Calculated properties

With DFT (r2SCAN), we obtain for CaH2GeO4 [I-42d] (under 6 GPa) a unit cell dimension a of 6.983 Å, a c-axis lattice parameter of 6.356 Å, a ρ of 3.830 g/cm3, an average nearest-neighbour interatomic distance of 1.415 Å and a volume strain εV of -5.209 %. Calculations on Ag5CuSn2 intermetallic [Pm] with PET-OMat-S (machine-learned potential) yield a polycrystalline shear modulus in the Voigt-Reuss-Hill approximation of 15.99 GPa, an E_Hill of 44.77 GPa, a VRH Poisson's ratio of 0.400, a polycrystalline longitudinal sound velocity of 3.211 km s⁻¹, a shear sound speed (polycrystalline) of 1.309 km s⁻¹ and a Debye temperature ΘD from the average sound velocity of 166.2 K. With DFT-LDA, we obtain for Y2FeAl3 [R-3m] a magnetization M of 0.31 μB per atom. With DFT (PBEsol), we obtain for cadmium mercury telluride (Cd4HgTe5) [Imm2] an orientationally averaged effective hole mass (harmonic average) of 0.080 m_e. Calculations on AgAu2 intermetallic [Cmcm] (+1% (001) biaxial strain) with DFT (PBE) yield a computed bandgap energy of 0.00 eV. With optB88-vdW, we obtain for tantalum molybdenum selenide (TaMoSe4) [P-6m2] (+1.2% strain applied along the [1-100] axis) a density of states within about 0.2 eV of the Fermi energy of 0.439 states/eV per atom. Calculations on Si2GeO6 [C2] with rigid-ion Morse (force field) yield an average volume per atom of 13.7 Å3/atom. With rev-vdW-DF2, we obtain for W3MoTe8 [P-6m2] a ΔEf of -0.10 eV atom⁻¹.